DFT results

Ba2UNiO6 (Fm-3m), neutral Li interstitial, 40-atom cell by PBEsol => largest host-atom relaxation distance 0.340 Å
VMo₂TaS₈ (P-6m2), neutral interstitial tantalum (Taᵢ), calculated in a cell of 36 atoms by rVV10 => largest host-atom relaxation distance 0.144 Å
Sn3Sb4 (P-43m), neutral Sb interstitial, 28-atom cell by r2SCAN => largest host-atom relaxation distance 0.340 Å
ScInN₂ (Pmmm), neutral interstitial lithium (Liᵢ), calculated in a cell of 24 atoms by r2SCAN => largest host-atom relaxation distance 0.256 Å